Calculated properties

At the r2SCAN, against HSE06's band edges level, As vacancy in CaMgZnAs2 [P3m1] shows a donor level below the CBM of 0.54 eV, an acceptor level above the VBM of 1.20 eV and a depth of the defect's deepest level from the nearer band edge of 0.54 eV.